[HSEsol] V3Ta4 in P6/mmm, hexagonal, Vac_Ta[0] center (14-fold site), 28-site supercell: density of states within about 0.4 eV of the Fermi level = 0.750 states/eV per atom
[LDA] Ga3AgAu4Ca2 in P-4m2, tetragonal, Ga_i[0] center, 30-site supercell: density of states within about 0.4 eV of the Fermi level = 0.388 states/eV per atom
[r²SCAN] AuPt6W in P4/mmm, tetragonal, Cu_Au center, substituted fraction x = 1/4: density of states within about 0.4 eV of the Fermi level = 0.690 states/eV per atom
[optB88-vdW] Au3F8 in P21/c, monoclinic: density of states within about 0.4 eV of the Fermi level = 0.265 states/eV per atom
[LDA] AuHf3N in R-3m, rhombohedral, P_N center, substituted fraction x = 1/7: density of states within about 0.4 eV of the Fermi level = 0.553 states/eV per atom
[r²SCAN] V3B2 in P4/mbm, tetragonal, In_V center (6-fold site), substituted fraction x = 1/18: density of states within about 0.4 eV of the Fermi level = 0.415 states/eV per atom
[r2SCAN+D3(BJ)-ATM] Ba4Se2IBr in P2/m, monoclinic, Te_Se center (site 2 of 2), substituted fraction x = 1/8: density of states within about 0.4 eV of the Fermi level = 0.439 states/eV per atom
[HSE] Hf8CN7 in P2/m, monoclinic, V_N[0] center (site 1 of 5), 32-site supercell: density of states within about 0.4 eV of the Fermi level = 0.195 states/eV per atom
[r²SCAN] TiCu2Al in Fm-3m, Mn substituting for Ti, 1 in 8: density of states within about 0.4 eV of the Fermi level = 0.371 states/eV per atom, spin polarisation near the Fermi level = 8.33 %, net spin moment of the cell = 4.83 μB, largest spin moment on one atom = 3.969 μB
[GGA-PBEsol] Nb5C4N in R-3m, rhombohedral, Se_N center, substituted fraction x = 1/4: density of states within about 0.4 eV of the Fermi level = 0.372 states/eV per atom
[GGA-PBEsol] SnAg2Sb in P21/m, monoclinic, Sn_Ag[0] center (site 2 of 2), 32-site supercell: density of states within about 0.4 eV of the Fermi level = 0.377 states/eV per atom
[HSE] BaGa4 in I4/mmm, Ca substituting for Ba, 1 in 5: density of states within about 0.4 eV of the Fermi level = 0.210 states/eV per atom